When Pt2Cu2Be(001) surface (I4/mmm) (slab: large) is calculated with RPBE, the ΔE_H2O* (RPBE) is -0.11 eV, the ΔE_NH3* (RPBE) is -0.35 eV and the E_ads(H2O) − E_ads(NH3) (RPBE) is 0.237 eV.
When Cu2Al2TeSe3 (C2) is calculated with the study of doping limits (r²SCAN+rVV10, against HSE06's band edges), the n-type Fermi-level limit below E_C is 1.13 eV and the p-type doping limit above the VBM is 0.00 eV.
We ran r2SCAN on In4Sb3N (P-43m) and found that its E_form of the lowest-energy stoichiometric antisite pair is 0.98 eV.
When LaInS3(100) surface (Pnma) is calculated with r2SCAN, the E_surf is 0.5 J m⁻².
When Sn on Mg's site in Bi2MgO4 (C2/m) is calculated with the study of a defect in HSE06 (with r²SCAN's lattice and size correction), the E_C − E_D (HSE06) is 0.13 eV and the deepest defect level from the nearest band edge (HSE06) is 0.13 eV.
We ran r2SCAN on NdZnPO (R-3m) (remark: 4f levels left out) and found that its theoretical electronic band gap is 1.5 eV.
When CuNiS2 (Cmc2_1) is calculated with r²SCAN+rVV10, the K_0 is 92 GPa.
When the (20-21) surface of omega-Zr (P6/mmm) is calculated with r2SCAN, the work function is 3.2 eV. Experimentally, Zr (phase not stated) has a work function of 4.1 eV (polycrystal, Richardson value with fitted prefactor, thermionic emission).